First-principles data

CuBe (space group Pm-3m, #221), tensile axis ∥ [110], all other σ_ij = 0 by r²SCAN → true axial stress σ_t under 1% tensile strain 2.24 GPa, true axial stress σ_t under 2.5% tensile strain 5.34 GPa, true axial stress σ_t under 5% tensile strain 10.6 GPa
aluminum phosphide (space group F-43m, #216), tensile axis ∥ [100], all other σ_ij = 0 by RPBE → true axial stress σ_t under 1% tensile strain 0.88 GPa, true axial stress σ_t under 2.5% tensile strain 2.26 GPa, true axial stress σ_t under 5% tensile strain 4.71 GPa, true axial stress σ_t under 7.5% tensile strain 7.30 GPa, true axial stress σ_t under 10% tensile strain 10.0 GPa, true axial stress σ_t under 12.5% tensile strain 12.7 GPa
tin disulfide (space group P-3m1, #164), 1T polytype, pulled in tension in the [10-10] direction, other stresses relaxed by rev-vdW-DF2 (remark: past the first instability in r2SCAN+rVV10) → true axial stress σ_t under 15% tensile strain 9.63 GPa, true axial stress σ_t under 17.5% tensile strain 9.82 GPa, true axial stress σ_t under 20% tensile strain 9.59 GPa, true axial stress σ_t under 22.5% tensile strain 9.01 GPa
indium phosphide (space group P63mc, #186), B4 structure, tensile axis ∥ [2-1-10], uniaxial stress state by RPBE → true axial stress σ_t under 15% tensile strain 8.09 GPa, true axial stress σ_t under 17.5% tensile strain 8.68 GPa, true axial stress σ_t under 20% tensile strain 9.12 GPa, true axial stress σ_t under 22.5% tensile strain 9.43 GPa, true axial stress σ_t under 25% tensile strain 9.65 GPa, true axial stress σ_t under 27.5% tensile strain 9.76 GPa